## α-quartz SiO2 (space group P3221), V_O-B_Si, N↑ − N↓ equivalent to 0 μB at q = +1 and 1 μB at q = 0, higher-lying local minimum at q = 0
HISS results
remark: one vibration describes it poorly; from an extrapolated curve; such barriers missed their lab check, and real ones can be far lower
classical thermal barrier for electron capture from the 1D configuration-coordinate model, starting charge state +1: 0.12 eV
Marcus activation energy for electron capture by the defect in charge state +1: 0.02 eV

## reaction NH2* → NH* + H* on Si-terminated ZrSi2(021) (axes c < a < b)
harmonic transition-state theory on rev-vdW-DF2 results
remark: this method missed its lab check on barriers
log10 of the forward rate constant in s⁻¹ at 200 °C: 1.3
log10 of the forward rate constant in s⁻¹ at 300 °C: 3.3
log10 of the forward rate constant in s⁻¹ at 400 °C: 4.8
log10 of the site-normalized backward rate constant in s⁻¹ at unit coverages, 300 °C: 1.5

## the gas-phase reaction Ti(SiCl3)(NMe2)3 → Ti(NMe2)3 + SiCl3
r2SCAN-D4//PBE0-D3(BJ) results
remark: not checked against measurements
BDE_298: 281.6 kJ mol⁻¹

## amorphous Si3N4 film surface with NH2 and NH site densities of 4.3 and 4.3 nm⁻², respectively, tris(cyclopentadienyl)lanthanum adsorbed, surface cell area 1.16 nm²
ωB97M-V//r2SCAN+rVV10 results
remark: not checked against measurements; one patch of a glass that a learned potential made; the slab has a lower form
E_ads of the molecule (negative = bound): -1.69 eV

## α-Al2O3 (space group R-3c), Cr on Al's site, charge 0, spin 3/2, about C3 symmetry, nucleus: Al with 6 O at 1.85 to 1.97 Å, 3.49 Å from the atom with the most spin, mean of 3 alike
DD-PBE0 on HSE06 geometries results
remark: the isotropic part lacks core polarization
isotropic ²⁷Al HFCC: 1.41 MHz
axial hyperfine coupling constant b of ²⁷Al with A∥ = a + 2b: 0.55 MHz

## P21/c-phase Hf0.5Zr0.5O2 with 3.12% of cation sites Gd, 3.12% of cation sites Ga and 1.56% of O sites vacant to compensate charge, no applied stress, one SQS realization with cell contents Hf15Zr15GdGaO63
DFT (PBEsol) results
remark: not checked against measurements
tr(ε∞)/3: 5.06

## interfacial Cl in the Mo(110)/Si3N4(0001) coincidence interface (beta polymorph of Si3N4), Γ = 1/1.05 atoms/nm², 15:2 interface supercell, twisted by 19.5°, Si3N4 lattice strained 3.6% and 1.5%
RPBE results
remark: the same calculation in r2SCAN missed its lab check; an idealized interface, with no sites tried inside the Si3N4; the fracture surfaces are metastable; includes a transfer of charge that parted faces wouldn't have
Rice-Wang change in cleavage work per impurity atom (negative when embrittling), impurity left on the Si3N4 side of the cleaved interface: -2.75 eV

## the gas-phase dissociative ionization e⁻ + CH2Br → CH2 + Br⁺ + 2 e⁻
B2GP-PLYP-D3(BJ)//ωB97X-D3(BJ) results
remark: not checked against measurements
thermochemical onset at 0 K: 15.00 eV

## hexagonal RhB, r²SCAN geometry
HSE06 hybrid DFT results
ρλ along the a axis at constant λ: 25.2 ×10⁻¹⁶ Ω m²
(ρ₀λ)_c, constant mean free path: 13.6 ×10⁻¹⁶ Ω m²
ρ·λ (constant-MFP model, with ρ taken as 3/Tr σ): 19.6 ×10⁻¹⁶ Ω m²

## zinc-blende BAs, N_As, BTE-RTA, T = 300 K, n_def = 1×10²⁰ cm⁻³, defect charge -1, spin moment 1 μB, off-site N, scattering by free carriers excluded
PBEsol (partly with r2SCAN force constants) + T-matrix and Boltzmann transport results
remark: the same calculation in r2SCAN missed its lab check on dopants that give free carriers; leaves out scattering by the defect's spin or reorientation; from a small supercell, whose images affect the defect strongly
upper cutoff frequency for 50% of the cumulative phonon thermal conductivity: 2.6 THz
phonon MFP Λ at κ_cum/κL = 50%: 360 nm

## the aqueous half-reaction [WO2(OH)(H2O)3]⁺ + H⁺ + e⁻ ⇌ [WO(OH)2(H2O)3]⁺
r2SCAN-D4/SMD//B3LYP-D4 with 12 explicit outer waters results
remark: the method's mean absolute error on like measurements is 0.30 V
E° vs SHE: -0.73 V

## a-Al2O3-coated a-Si3N4, Si atom (bonded to 3 N at 1.69 to 1.73 Å and 1 O at 1.76 Å; 0.2 Å into the amorphous Si3N4 from the interface) in a stack
HSE06 ΔSCF results
remark: atoms' shifts narrowly missed their lab check; one small model of the interface; the frozen core made Si's shifts 12% too large in test molecules
Si 2p chemical shift from the average binding energy in the bulk-like region of the amorphous Si3N4: 0.24 eV

## the gas-phase reaction Hdmpd → CH3C(CH3)CHCCH2 + CH3, Hdmpd: 2,4-dimethyl-1,3-pentadiene, dmpd: 2,4-dimethylpentadienyl
a collision-limit estimate on r2SCAN-D4//PBE0-D3(BJ) with Lindemann falloff results
remark: not checked against measurements
log₁₀ kub (s⁻¹), upper bound at T = 300 °C and p(N2) = 100 Pa: -9.7

## underdense amorphous InGaZnO4 of density 5.53 g/cm³, O atom (bonded to 3 Ga; 2.60 Å from the defect) at interstitial H (charge -1; as a hydroxyl; nearest metals Zn at 2.5 Å, Ga at 2.6 Å, In at 2.7 Å, Zn at 2.8 Å and Ga at 3.0 Å)
r2SCAN meta-GGA results
remark: not checked against measurements; a learned potential made the glass; the structure isn't a minimum in HSE06; metals trap two of the electrons, and in HSE06 such forms are almost never as stable as charge +1; includes a lasting rearrangement of the glass; without the cell's charged background, about 0.2 eV higher per unit of positive charge; with the core hole its sign may differ
initial-state contribution to the O 1s binding energy shift from the average over O atoms in the defect-free film: -0.01 eV
initial-state O 1s core-level shift (CLS) from the same atom's binding energy in the pristine structure: 0.15 eV

## zinc-blende SiC, As_C
r2SCAN meta-GGA results
QTAIM charge of the As atom with the defect in the +1 charge state: -2.04 e

## the reaction RuO(EtCp)* → RuO* + (EtCp)* on Ru(0001)
rev-vdW-DF2 results
remark: this method missed its lab check; DFT didn't follow the whole path
intrinsic activation energy of the surface step, from the adsorbed reactant: 1.12 eV

## CH2ICF2 + F⁻ channel of DEA to gaseous CF3CH2I, parent molecule: 1,1,1-trifluoro-2-iodoethane
CCSD(T)//ωB97X-D3(BJ) results
remark: not checked against measurements
thermochemical onset at 0 K: 1.88 eV

## gaseous Hf(NCO)2, name: bis(isocyanato)hafnium
binary-encounter-Bethe (BEB) theory on Hartree-Fock orbitals with an ωB97M-V threshold results
remark: not checked against measurements; Hartree-Fock's electronic state may differ from DFT's
Maxwellian electron-impact ionization rate coefficient at Te = 2 eV: 7.5e-16 m³/s
Maxwellian electron-impact ionization rate coefficient at Te = 3 eV: 4.1e-15 m³/s
Maxwellian electron-impact ionization rate coefficient at Te = 5 eV: 2e-14 m³/s
Maxwellian electron-impact ionization rate coefficient at Te = 10 eV: 9e-14 m³/s

## F-terminated wurtzite ZnO(10-10) with 11.9 F/nm², ligand transfer F* + SiCl(CH3)3 → Cl* + SiF(CH3)3, which hands Cl to a top Zn atom (originally bonded to 4 F and 1 O), 1.34 nm² supercell
transition-state theory on r2SCAN+rVV10 results
remark: this method missed its lab check on barriers; the surface is metastable, as it has a lower form
log10 of the kinetic constant in s⁻¹ for the adsorbed molecule passing over the barrier at 150 °C: 4.7
log10 of the kinetic constant in s⁻¹ for the adsorbed molecule passing over the barrier at 250 °C: 6.1
log10 of the kinetic constant in s⁻¹ for the adsorbed molecule passing over the barrier at 350 °C: 7.1

## Cu at the Σ9 (221)[1-10] symmetric tilt grain boundary in fcc Al, interstitial, 1.04 solute atoms per nm²
r2SCAN + Landauer transport results
remark: this method missed its lab check on pure metals' clean boundaries; may not be converged
solute-induced increase in specific grain boundary resistance: 0.015 fΩ m²
specific resistance (resistance × area): 0.402 fΩ m²
mean reflection coefficient for electrons: 35.7 %
areal Landauer conductance: 0.8882 ×10¹⁵ S/m²

## trisilylamine adsorbed on Si(100)-(2×1), with one NH2 and one H on each dimer, and every NH2 on the same side of the row, not dissociated, surface concentration 0.85E14 cm-2
rev-vdW-DF2//r2SCAN+rVV10 results
remark: not checked against measurements
E_ads (negative for stable adsorption): -0.48 eV

## gas-phase dissociative electron attachment e⁻ + SrCp → Sr + Cp⁻
ωB97M-V//ωB97X-D3(BJ) results
remark: not checked against measurements
thermochemical onset at 0 K: 1.08 eV

## gas-phase reaction TiCp(OMe)3 + SiH4 → TiCpH(OMe)2 + SiH3(OMe)
transition-state theory on PBE0-D3(BJ) results
remark: not checked against measurements; the saddle lies below the separated products
lg(k′/s⁻¹) at 200 °C and 100 Pa coreactant partial pressure, pseudo-first-order: -3.9
lg(k′/s⁻¹) at 300 °C and 100 Pa coreactant partial pressure, pseudo-first-order: -3.0
lg(k′/s⁻¹) at 400 °C and 100 Pa coreactant partial pressure, pseudo-first-order: -2.3

## t-phase ZrO2 (P42/nmc) with 18.8% La (cation-site basis) and 4.69% compensating O vacancies (O-site basis), no applied stress, one SQS realization with cell contents Zr26La6O61
DFT (PBEsol) results
remark: not checked against measurements; the tetragonal cell is distorted, and is tetragonal only on average; nearer to cubic than to tetragonal
tr(ε∞)/3: 5.36

## the gas-phase dissociative electron attachment e⁻ + SnMe3(CF3) → SnMe3⁻ + CF3
r2SCAN-D4//ωB97X-D3(BJ) results
remark: not checked against measurements
thermochemical onset at 0 K: 1.27 eV

## gas-phase dissociative ionization e⁻ + AlEt3 → AlEt2⁺ + C2H5 + 2 e⁻
B2GP-PLYP-D3(BJ)//ωB97X-D3(BJ) results
remark: not checked against measurements
thermochemical onset at 0 K: 9.18 eV

## gallium zinc oxide (amorphous, 1 Ga per 2 Zn), Zn atom (neighbours O at 1.89, 1.96 and 2.03 Å; nearest metal Zn at 2.86 Å; 1.92 Å from the defect) at an O vacancy (charge +1; the missing O was bonded to 1 Ga and 3 Zn; nearest metals Zn at 1.6 Å, Zn at 1.9 Å, Zn at 2.2 Å, Ga at 3.2 Å and Zn at 3.2 Å)
r2SCAN meta-GGA results
remark: not checked against measurements; a learned potential made the glass; the isotropic part lacks core polarization; this form is never the stable one in HSE06
A_iso(⁶⁷Zn): 149 MHz
principal ⁶⁷Zn HFCC (smallest in magnitude): 139 MHz
intermediate-magnitude principal value of the ⁶⁷Zn hyperfine tensor: 144 MHz
principal value of A(⁶⁷Zn) with the largest magnitude: 165 MHz

## AlN(10-10), with one NH2 on each top Al and one H on each top N, N atom (in C2H7AlN; bonded to 2 H and Al; accepting 2 H bonds from N, donating an H bond to N) of the adsorbed product of the step N-AlEt2* + NH3 → N-AlEt(NH2)* + C2H6 (earlier: AlEt3 monomer binds at N-H and loses Et as C2H6), coverage 1.08 per nm²
r2SCAN ΔSCF on r2SCAN+rVV10 geometries results
remark: not checked against measurements; the product may have lower forms
N 1s CLS relative to N coordinated to 3 H in an isolated NH3 molecule: -3.83 eV
N 1s CLS in the initial-state approximation, relative to N bonded to 3 H in an isolated NH3 molecule: -1.28 eV
final-state component ΔE_final of the N 1s shift from N bonded to 3 H in NH3 gas: -2.55 eV

## first intermediate in the aqueous cleavage of the Si-N bond of Si(OH)3-NHSiH3 (a cluster model of silicon nitride) by water (helped by acetic acid), 3 further explicit waters, etchant at 1 mol/L, associative path; at this point: adduct
ωB97M-V/SMD//B3LYP-D4 results
Wiberg bond index of the Si–N bond to the leaving group: 0.42
IAO partial charge of the central Si: 1.85 e
IAO charge on the leaving N: -0.93 e

## thermal ALD of Mo3Si on Si-terminated Mo3Si(110) using MoOCl4, SiCl4 and H2 in sequence, doses: 10 Pa for 2 s then 100 Pa for 10 s then 100 Pa for 10 s, with 5 s purges
a mean-field microkinetic model on RPBE//rev-vdW-DF2 (worse than guessing on published processes) results
remark: this model missed its lab check; saturation is unsure, as dense layers rebuild the surface; etching; that may be false, as this functional puts deposition too far uphill; the amount may depend on the film's assumed reach
net areal density of Mo atoms added per cycle at 100 °C: -1.0 atoms/nm²
net areal density of Si atoms added per cycle at 100 °C: -0.34 atoms/nm²
net areal density of Mo atoms added per cycle at 300 °C: -11 atoms/nm²
net areal density of Si atoms added per cycle at 300 °C: -3.8 atoms/nm²
net areal density of Mo atoms added per cycle at 400 °C: -11 atoms/nm²
net areal density of Si atoms added per cycle at 400 °C: -3.8 atoms/nm²

## polar o-phase (Pca21) ZrO2 (111) layer between two grounded N-terminated VN (111) contacts, film thickness 6 cation planes, misfit strain taken up by rock-salt VN, sharp interfaces, no domain walls, P measured from cubic fluorite
spin-polarized r2SCAN+rVV10 on geometries relaxed without spin results
remark: the same calculation in HSE06 missed its lab check; the electrode is strained by up to 6.5%; an electrode reconstructed
electron SBH at the interface on the tail side of the polarization vector: 1.12 eV
n-type SBH (polarization into the interface): 1.51 eV
hole injection barrier at the electrode from which the polarization points away: 3.28 eV
hole barrier Φh at the interface with positive bound polarization charge: 2.90 eV

## clean Mo(110) surface, reaction Mo(NMe2)4 → C8H23MoN4* + H* (by C-H scission; Mo(NMe2)4 = tetrakis(dimethylamido)molybdenum) at a full inhibitor layer of bis(dimethylamino)dimethylsilane (bound by SiMe2(NMe2)2 → SiC6H17N2* + ½ H2; 2.0 per nm²), lateral cell area 1.54 nm², under 10 Pa of gas
transition-state theory on rev-vdW-DF2//r2SCAN+rVV10 results
remark: not checked against measurements; its electronic state is in doubt; the inhibitors move aside, over an unknown barrier; with estimated vibrations
Arrhenius Ea of the reaction from the adsorbed state at 250 °C: 1.55 eV
log10(k/s⁻¹) from the adsorbed state at 250 °C: -5.5